At the r²SCAN+rVV10 level, the reaction O-H* + SiMe3(NMe2) + H2O → O-SiMe3* + HNMe2 + H2O (first ligand exchange) on alpha-cristobalite SiO2 (101) surface, single silanol coverage 4.9 /nm² (1.63 nm² cell) (remark: not checked against measurements) shows a co-adsorption energy of both molecules before reaction (negative if bound) of -1.73 eV, a reaction energy (from the separated reactants to the separated products) of -1.00 eV, a reaction energy (from the separated reactants to the adsorbed products, before desorption) of -2.05 eV and a desorption energy of both gaseous products of 1.05 eV. At the rev-vdW-DF2//r²SCAN+rVV10 level, the etch step (*Si)3Si(CH3) + HF(g) + H2O(g) → (*Si)2SiF(CH3) + *SiH + H2O(g) (HF breaking the Si-Si back bond, with H2O as the proton's relay) on CH3-terminated Si(111) (one CH3 per top-layer Si) (1.15 nm² cell) (remark: not checked against measurements) shows a co-adsorption energy of both molecules before reaction (negative if bound) of -0.63 eV, a reaction energy (from the separated reactants to the separated products) of 0.17 eV, a reaction energy (from the separated reactants to the adsorbed products, before desorption) of -0.04 eV and a desorption energy of the gaseous product of 0.21 eV. According to rev-vdW-DF2//r²SCAN+rVV10, the etch step (*Ge)2(*GeH)GeH + HF(g) + H2O(g) → (*Ge)(*GeH)GeHF + *GeH + H2O(g) (HF breaking the Ge-Ge back bond, with H2O as the proton's relay) on hydrogen-passivated Ge(100)-2×1 surface with one hydrogen atom on each dimer atom (1.28 nm² cell) (remark: not checked against measurements) has a co-adsorption energy of both molecules before reaction (negative if bound) of -0.73 eV, a reaction energy (from the separated reactants to the separated products) of 0.40 eV, a reaction energy (from the separated reactants to the adsorbed products, before desorption) of -0.02 eV and a desorption energy of the gaseous product of 0.42 eV. According to RPBE//r²SCAN+rVV10, the etch step (*N)2SiF2 + HF(g) + NH3(g) → (*N)SiF3 + *NH + NH3(g) (HF breaking the Si-N back bond, with NH3 as the proton's relay; once the site has reacted with 1 HF; the site also has a dative bond to *NH2) on β-Si3N4(0001) with 6.0 OH and 6.0 NH per nm² (1.50 nm² cell) (remark: not checked against measurements; a lower adsorbed state, with the proton already passed, may exist; a proton is already shared or passed in the adsorbed state; the surface is metastable, as it has a lower form) has a co-adsorption energy of both molecules before reaction (negative if bound) of -1.06 eV. According to RPBE//r²SCAN+rVV10, the etch step (*Ge)(*GeH)(*Si)Si(OH) + HF(g) + H2O(g) → (*Ge)(*GeH)SiF(OH) + *SiH + H2O(g) (HF breaking the Si-Si back bond, with H2O as the proton's relay) on OH/H-terminated Si0.5Ge0.5(100) (OH on Si and H on Ge in each dimer, alternating sides of the row) (at the Si that starts bonded to O at 1.66, Si at 2.36, Ge at 2.40 and Ge at 2.47 Å, whose 2.36 Å bond breaks, 1.22 nm² cell) (remark: not checked against measurements; one random arrangement of the alloy) has a co-adsorption energy of both molecules before reaction (negative if bound) of -0.61 eV.